Computed values

Compound  Space group  System  Method  Remark  sum of O atomic spin populations [electrons]  sum of P atomic spin populations [electrons]  sum of Si atomic spin populations [electrons]
alpha-quartz SiO2  P3221  P on Si's site, charge 0, spin 1/2, about C2 symmetry  DD-PBE0 on HSE06 geometries  this charge is never the stable one  0.45  0.54  0.01